Within LAK on r2SCAN geometries, an O atom (neighbours Ga at 1.81 Å (which has 4 O), In at 2.16 Å (6 O), In at 2.26 Å (6 O); 3.22 Å from the defect) at an O vacancy with one H 3.5 Å away (charge 0; as H on metal; the missing O was bonded to 1 In, 1 Ga and 2 Zn; the metals nearest to the vacant site are Zn at 1.6 Å, Ga at 2.1 Å, Zn at 2.2 Å, Zn at 2.2 Å and Zn at 3.6 Å) in amorphous InGaZnO4 (remark: a learned potential made the glass; this form is never the stable one in HSE06) is found to have a s-like net spin within the atom's PAW radius of 0.002 electrons and an α minus β p-electron population in the atom's PAW sphere of 0.054 electrons.